{"formula": "Nb3ZrC4", "sg": "R-3m, rhombohedral", "xc": "isotropic Eliashberg theory in PBEsol", "superconducting temperature by isotropic Eliashberg theory [K]": 9.2}
{"formula": "GaTi4C3 MAX phase", "xc": "isotropic Eliashberg theory in r2SCAN", "superconducting temperature by isotropic Eliashberg theory [K]": 0.0}
{"formula": "Ir2DySi2", "sg": "P4/nmm, tetragonal", "xc": "isotropic Eliashberg theory in r2SCAN", "superconducting temperature by isotropic Eliashberg theory [K]": 2.1}
{"formula": "cubic dititanium carbide", "xc": "isotropic Eliashberg theory in r2SCAN", "superconducting temperature by isotropic Eliashberg theory [K]": 0.0}